Computed values

Crystal	Space group	Case	Functional	Remark	Result
Si(100)-(2×1), with one Br on each dimer atom, after replacing 5.1 Br per nm² by F	-	1.18 nm² cell	r2SCAN+rVV10	this method missed its lab check on level shifts	ΔE_vac vs. the unmodified surface (referenced to the potential deep in the slab) 0.50 eV
HfSiO4	I41/amd	Y on Hf's site next to Y on Hf's site, charge 0, spin 1, about C2h symmetry, nucleus: O with 1 Si at 1.60 Å and 2 Hf at 2.13 to 2.29 Å, 2.67 Å from the atom with the most spin, mean of 4 alike	PBEsol on HSE06 geometries	the sign means little, as η is near 1	¹⁷O NQCC 1.88 MHz
clean Rh(111)	-	N atom (bonded to 2 H and C, and to Rh of the surface) of intact adsorbed tBuNH2, adsorbed at a surface density of 1.01 × 10¹⁴ per cm²	PBEsol ΔSCF on r2SCAN+rVV10 geometries	its lab check passed, but had no case like this	BE(N 1s) relative to the Fermi edge with single-line experimental calibration 399.52 eV
amorphous In-Ga-Zn oxide (In:Ga:Zn = 2:1:3)	-	O atom (bonded to 1 In, 1 Ga and 2 Zn; 3.43 Å from the defect) at an O vacancy (charge 0; the missing O was bonded to 2 In and 1 Zn; nearest metals In at 1.7 Å, In at 2.2 Å, Zn at 2.4 Å, In at 3.0 Å and In at 3.1 Å)	HSE06 on r2SCAN geometries	such values missed their lab check; a learned potential made the glass	¹⁷O C_Q 1.84 MHz